First-principles data

Cl adatom on Al-terminated NiAl(100); detailed balance with unit sticking on RPBE//rev-vdW-DF2 (remark: the same calculation in rev-vdW-DF2 missed its lab check on binding energies); log10 of the desorption rate constant in s⁻¹ at 200 °C -26.7; log10 of the desorption rate constant in s⁻¹ at 300 °C -19.6; log10 of the desorption rate constant in s⁻¹ at 400 °C -14.6